compound, space group, case, theory, remark, result
In₂Ir₂Sr, "I4/mmm, #139", "(100) slab, 9.0 Å slab", DFT (PBEsol), -, work function Φ 4.02 eV
Nb4SbSe8, F-43m, "(001) surface, 15.8 Å film", r2SCAN meta-GGA, -, specific surface energy 0.23 J/m^2
Cu₂BaSi, "Pmmn, #59", -, rev-vdW-DF2, -, formation energy from the elements -0.25 eV atom⁻¹
Cr₂FeSe₄, "C2/m, #12", "(110) slab, 13.6 Å slab", DFT (PBEsol), "doubtful: the average over energy may be far from the value at the Fermi level itself, and can even change the other way", DOS near EF (about ±0.2 eV) 0.685 states/eV per atom
Hg₂Cd₄Se₃Te₃, "P3m1, #156", -, r2SCAN meta-GGA, -, length of lattice vector a 4.494 Å; unit-cell edge length c 21.99 Å
V₄MgO₁₀, "Amm2, #38", "W atom occupying a vanadium lattice site (9-fold site), 1 out of 12", DFT-LDA, doubtful: it includes the strain energy of another functional's geometry, energy of substitution 2.46 eV
ZrAg₃NaSeS₃, "R3m, #160", -, r2SCAN+rVV10, -, directional harmonic mean hole mass ⟨1/mh*⟩⁻¹ 0.712 m_0; alloy formation enthalpy from the P-43m parent compounds NaAg₃ZrSe₄ and NaAg₃ZrS₄ -1.733 meV/atom
CuAgBaSb₂, "P4/nmm, #129", "(100) slab, 7.1 Å slab", optB88-vdW, -, DOS near EF (about ±0.2 eV) 0.453 states/eV per atom
FeYF₆, "Fm-3m, #225", "(001) slab, 8.2 Å slab", HSE06 hybrid DFT, -, maximum local spin moment 4.117 μ_B
Hf2RuRh, Fm-3m, "neutral H interstitial, 32-atom cell, from the pure elements", DFT (PBEsol), -, formation energy E_f 0.09 eV
Ga₂InP₂Sb, "Imm2, #44", "(010) slab, 10.3 Å slab", optB88-vdW, -, electron affinity (EA) 4.28 eV
BaCu, R-3m, -, r2SCAN+SOC, -, DOS near EF (about ±0.2 eV) 0.685 states/eV per atom; average band velocity magnitude at EF 3.467 10⁵ m/s